SrRu2O6 (P-31m), Si_O defect, x_Si = 5.56% by r2SCAN (remark: doubtful: the run may have ended in a false, metastable or unconverged electronic or spin state) -> total magnetization of the cell 6 μ_B, largest local spin magnetic moment μ_spin 1.361 μ_B
lutetium orthoaluminate (LuAlO3) (Imma), Pb_Al defect, 1 of 8 replaced by r²SCAN+rVV10 -> total magnetization of the cell 1 μ_B, largest local spin magnetic moment μ_spin 0.208 μ_B
InSiTe3 (P-31m), W substituting for In, 1 in 6 by r²SCAN+D3(BJ) -> total magnetization of the cell 3.001 μ_B, largest local spin magnetic moment μ_spin 2.002 μ_B
Ag6GeSO8 (I41/amd), Te_Ag defect (5-fold site), 1 of 12 replaced by r²SCAN+D3(BJ)-ATM -> total magnetization of the cell 1 μ_B, largest local spin magnetic moment μ_spin 0.181 μ_B